Computed values

* reaction Ru(dmpd)2* → Ru(dmpd)* + dmpd* on Ru(0001) precovered with 1.3 dmpd per nm², 1.59 nm² cell, dmpd: 2,4-dimethylpentadienyl: harmonic transition-state theory on r2SCAN+rVV10//rev-vdW-DF2 (remark: the same calculation in rev-vdW-DF2 missed its lab check on clean surfaces' barriers; any barrier to entering the layer is left out; the saddle is mainly another motion than the bond's breaking; may be too fast, as any rise to the separated fragments isn't counted) log10 of the unblocked reaction probability per gas-surface encounter at 300 °C (no blocking by the layer) -1.8